Simulation summary

1. Ni2GaSb (Pmn21), (100) surface, 3.7 Å film: PBEsol surface energy 1.2 J/m²